Calculated properties

oxygen interstitial near the interface between orthorhombic HfO<sub>2</sub>(100) and amorphous SiO<sub>2</sub>, 0.5 Å into the amorphous SiO2 from interface 1, bonded to 1 Hf + 1 O at charge +1, bonded to 1 Hf + 1 Si at charge -2 by HISS (remark: one site in one model; shallow levels aren't counted) → most stable charge state for E<sub>F</sub> at the valence band maximum of orthorhombic HfO<sub>2</sub> 1 e, lowest-formation-energy charge state at the CBM of orthorhombic HfO<sub>2</sub> -2 e
amorphous solid Ti<sub>72</sub>Si<sub>18</sub>O<sub>10</sub>, melt-quenched by DFT-PBEsol (remark: a learned potential made the glass) → DOS at the Fermi level 0.96 states/(eV atom)
α-cristobalite SiO2(101) with 4.9 single silanols per nm², band of the O-H stretch of OH bonded to Hf (the 2nd highest in wavenumber of 3 such; one mode per cell) at the reacting site after the step O-Hf(C5H5)(OH)2* + H2O → O-Hf(OH)3* + CpH (earlier: HfCp(NMe2)3 binds at O-H and loses NMe2 as HNMe2, then H2O replaces the grafted group's NMe2 with OH, releasing HNMe2 (twice)), 1.6 nm² cell by DFT-PBEsol (remark: not checked against measurements; the product may have lower forms; rough, from few k-points) → per-cell infrared absorption intensity summed over x and y in the surface plane 130 km/mol
amorphous ternary oxide containing indium and zinc in a mole ratio of 5 to 1, In atom (bonded to 6 O; 3.06 Å from the defect) at interstitial H (charge -1; as H on metal; nearest metals In at 1.9 Å, In at 2.0 Å, In at 2.9 Å, In at 3.1 Å and In at 3.3 Å) by LAK on r2SCAN geometries (remark: such values missed their lab check, which had only other elements; a learned potential made the glass; usually not the lowest form at this charge; includes a lasting rearrangement of the glass) → ¹¹⁵In NMR quadrupolar coupling parameter C_Q 147 MHz
8-formula-unit perovskite CaTiO<sub>3</sub> supercell with 1 K for Ca and 1 Ta for Ti, one quasi-random cell, stress-free by DFT (LDA) (remark: not checked against measurements; the perovskite cell's tilts and polarity may come from its cation order) → E<sub>form</sub> from 0.875 perovskite-type CaTiO<sub>3</sub> and 0.125 perovskite-type KTaO<sub>3</sub> 88.4 meV per formula unit
surface reaction COOH_ads → CO_ads + OH_ads over Ir(100) by optB88-vdW//rev-vdW-DF2 (remark: not checked against measurements) → reaction energy for separately adsorbed reactants and products -0.71 eV
cubic Y<sub>2</sub>O<sub>3</sub>, Bi-for-Y substitution (Bi<sub>Y</sub>), on the Y site with 6 O neighbours at a mean 2.28 Å, net spin 0 μB at charge +2 and 1 μB at charge +1 by HISS (remark: one charge is never the lowest (negative U); from an extrapolated curve; such barriers missed their lab check, and real ones can be far lower) → classical electron-capture energy barrier from the crossing of the configuration-coordinate curves, initial charge +2 1.11 eV
4H-SiC, complex of a vanadium-for-Si substitution and a Mg-for-Si substitution, 4H polytype, charge 0, spin 1/2, on the hexagonal site of Si and the quasi-cubic site of Si, about C1 symmetry, nucleus: V with 4 C at 1.82 to 1.94 Å, part of the defect, 4.98 Å from the atom with the most spin by hybrid DFT (HSE06) (remark: transition-metal guests' couplings missed their lab check) → isotropic ⁵¹V hyperfine coupling constant 1.99 MHz, b(⁵¹V) (A<sub>∥</sub> = a + 2b) -0.67 MHz